Computed values

[LDA] tetragonal (P42/nmc) ZrO2 with La on 6.25% of the cation sites and V on 6.25% of the cation sites, stress-free, one quasi-random Zr28La2V2O64 cell (remark: not checked against measurements): calculated energy gap (counting any defect levels) = 2.41 eV
[PBEsol] perovskite SrTiO3:Zr (1 Zr_Ti per 4 f.u.), (110) film clamped to the lattice of SrRuO3, space group P1 (remark: not checked against measurements; for one orientation of the dopants): calculated energy gap = 2.38 eV
[HSE06 on r2SCAN+rVV10 geometries] antipolar orthorhombic (Pbca) Hf0.5Zr0.5O2 doped with 6.25 cat.% Ti, clamped to the polar phase's (001) plane at +2% biaxial strain, in its own lowest orientation, one quasi-random Hf15Zr15Ti2O64 cell (remark: not checked against measurements): calculated energy gap (counting any defect levels) = 4.61 eV
[HSE06 on r2SCAN+rVV10 geometries] Hf0.5Zr0.5O2 with the monoclinic P21/c structure and 6.25% cationic substitution by Ge, clamped to the polar phase's (001) plane at -2% biaxial strain, in its own lowest orientation, one quasi-random Hf15Zr15Ge2O64 cell (remark: not checked against measurements): calculated energy gap (counting any defect levels) = 5.15 eV
[HSE06 on r2SCAN+rVV10 geometries] polar Pca2₁ Hf0.5Zr0.5O2 containing Ga on 6.25% of cation sites together with compensating O-site vacancies on 1.56% of O sites, (001) film at +2% biaxial strain, one quasi-random Hf15Zr15Ga2O63 cell, uniform polarization reversal with oxygen crossing the cation planes, through Pbcm: calculated energy gap (at the transition state) = 4.67 eV
[r2SCAN] zinc and molybdenum co-doped AlN, rocksalt phase, at 6.25% and 2.08% of the cation sites, respectively, stress-free, one quasi-random Al44Zn3MoN48 cell (remark: the same calculation in HSE06 missed its lab check): calculated energy gap (counting any defect levels) = 0.99 eV
[HSE06 on r2SCAN+rVV10 geometries] layered hexagonal AlN doped with 16.7 cat% Lu, held flat, clamped to the wurtzite phase's (0001) plane at -1% biaxial strain, one quasi-random Al40Lu8N48 cell (remark: this method missed its lab check): calculated energy gap (counting any defect levels) = 3.41 eV
[optB86b-vdW] a bilayer of α-In2Se3 (fourfold side down) in AbBcA BaAcB stacking, sites lettered from the bottom, anions in capitals (remark: not checked against measurements; rough, as the gap is nearly or fully closed; a layer's own planes slip at some shifts, so it may keep its form only by symmetry; a negative gap means that bands overlap): calculated energy gap = -0.02 eV
[HSE06] P21/c monoclinic Hf0.5Zr0.5O2 with cation-site Nb (12.5%) and anion-site N (6.25%), stress-free, one quasi-random Hf14Zr14Nb4O60N4 cell (remark: not checked against measurements): calculated energy gap (counting any defect levels) = 4.13 eV
[DD-PBE0 on r2SCAN+rVV10 geometries] perovskite CaTiO3 with 3 Sn for Ti in 8 formula units, one quasi-random cell, stress-free, space group P1 (remark: not checked against measurements): calculated energy gap = 4.35 eV
[r2SCAN] polar Pca2₁ HfO2 containing Gd on 6.25% of cation sites together with compensating O-site vacancies on 1.56% of O sites, (111) film at +2% biaxial strain, one quasi-random Hf30Gd2O63 cell (remark: not checked against measurements; 4f levels left out): calculated energy gap (counting any defect levels) = 3.97 eV
[PBEsol] tetragonal (P42/nmc) ZrO2 with Sc on 6.25% of the cation sites, compensating vacancies on 1.56% of the O sites and uncompensated vacancies on 3.12% of the O sites, stress-free, one quasi-random Zr30Sc2O61 cell (remark: not checked against measurements): calculated energy gap (counting any defect levels) = 1.00 eV
[HSE06 on r2SCAN+rVV10 geometries] hafnium-doped wurtzite Al0.67Sc0.33N (6.25% of the cation sites) with 2.08% compensating cation vacancies, stress-free, one quasi-random Al28Sc16Hf3N48 cell, uniform polarization reversal through the layered hexagonal structure: calculated energy gap (at the transition state) = 2.85 eV
[HSE06 on r2SCAN+rVV10 geometries] polar orthorhombic HfO2 (space group Pca2₁), (011) film at +1% biaxial strain, uniform polarization reversal through the tetragonal structure (remark: the tetragonal structure is no minimum here, so the path may pass by others): calculated energy gap (at the transition state) = 6.40 eV
[HSE06 on r2SCAN+rVV10 geometries] wurtzite GaN with 8.33% Y on the cation sublattice, (0001) film at -1% biaxial strain, one quasi-random Ga44Y4N48 cell, uniform polarization reversal through the layered hexagonal structure: calculated energy gap (at the transition state) = 3.18 eV
[HSE06 on r2SCAN+rVV10 geometries] wurtzite Al0.67Sc0.33N with 2.08% Lu on the cation sublattice, stress-free, one quasi-random Al31Sc16LuN48 cell, uniform polarization reversal through the layered hexagonal structure: calculated energy gap (at the transition state) = 2.78 eV